Formula, Space group, Functional, Computed minimum vertical band gap [eV]
BiGaF6, "R-3, no. 148", LDA, 4.807